Calculated properties

Au3 F1 Se1 (space group P1̄) by r2SCAN+rVV10 => volume 18.4 Å³ per atom
V2W2O9 (space group R-3c) by r²SCAN (remark: the magnetic order is undecided) => net moment 0.31 μB per atom
B1 Fe1 Na1 O6 Si1 (space group P2₁) by r²SCAN (remark: the magnetic order is undecided) => largest atomic moment 3.21 μB, magnetisation 0.49 T
Nb2 O3 (space group R3̄c) by PBEsol => density 6.82 g/cm³, energy above competing phases 172 meV/atom, states at Fermi level 0.91 per eV per atom
antifluorite Rh₂P (331) by PBEsol => surface energy 2.06 J/m²
Mo1 N3 Zr2 (space group P6̄2m) by r²SCAN => net moment 0.00 μB per atom
CuZn3Ti4N8 (space group P1) by r²SCAN => energy of formation -0.94 eV per atom
Al2 Ba1 S4 (space group I422) by r²SCAN => volume 25.8 Å³ per atom
Ta2VO7 (space group P21) by r2SCAN+U+rVV10 (remark: the magnetic order is undecided) => largest atomic moment 1.50 μB, magnetisation 0.10 T, lead of parallel spins over the best other order 0.0 meV per magnetic atom
Hg2Os2O7 (space group Fd-3m) by r²SCAN => bulk modulus 192 GPa
Li1 O6 Os1 Sr3 (space group C2/c) by r²SCAN => largest atomic moment 1.41 μB, magnetisation 0.00 T, lead of parallel spins over the best other order -12 meV per magnetic atom
Mg2TiO3(SeO3) (space group P-1), no spin by r2SCAN+rVV10 => volume 11.9 Å³ per atom
Ni2 Pd19 Sr9 (space group P3̄m1) by r²SCAN => shear modulus 35 GPa, Young's modulus 93 GPa
Cd2 Mg1 Te4 Zn1 (space group I4̄) by HSEsol => net moment 0.00 μB per atom
BaRu2O5 (space group R3m) by r²SCAN => volume 12.7 Å³ per atom
ScZn2 (space group P63/mmc), (11-22) surface by r²SCAN => surface energy 1.41 J/m²